Simulation summary

When rutile SnO2 (space group P42/mnm) (+1.5% biaxial strain in the (100) plane) is calculated with rigid-ion Morse (force field), the energy relative to the unstrained cell is 5.309 meV/atom and the mean in-plane stress, positive in tension is 4.676 GPa.

We ran HSE06 on NiPt4 (space group C2/m) (remark: doubtful: the cell isn't fully relaxed) and found that its density of states within about 0.4 eV of the Fermi level is 0.521 states/eV per atom, its spin polarisation near the Fermi level is -26.74 % and its largest spin moment on one atom is 1.360 μB.

We ran AM05 on ZrSiC2 (space group Cm) and found that its calculated band gap is 0.25 eV.

We ran r2SCAN on BaYPd2Ga2 (space group P-3m1) and found that its resistivity from phonons at 300 K (in the basal plane) is 35.03 μΩ cm, its resistivity from phonons at 300 K (along c) is 143.2 μΩ cm, its electron-phonon coupling constant λ is 0.685 and its electrons' mean free path at 300 K is 3.323 nm.

We ran optB88-vdW on CoPt2NiSi2 (space group R3m) and found that its density of states within about 0.2 eV of the Fermi level is 0.360 states/eV per atom.

When Cd2Mg4S3Se3 (space group P3m1) is calculated with PET-MAD-S 1.6 (machine-learned potential), the shear modulus (Hill average) is 18.14 GPa, the Young's modulus (Hill average) is 48.83 GPa, the elastic constant C11 is 78.47 GPa, the elastic constant C12 is 44.10 GPa, the elastic constant C13 is 35.63 GPa and the elastic constant C33 is 88.09 GPa.

When Nb2LiNaO6 (space group R3) is calculated with r2SCAN, the mean electronic relative permittivity is 3.938, the long-wavelength refractive index (mean over directions) is 1.984 and the birefringence (extraordinary less ordinary index) is -0.388.

We ran HSE06 on BaGa2O4 (barium gallate) (space group I41/a) and found that its elastic Debye temperature is 291.1 K.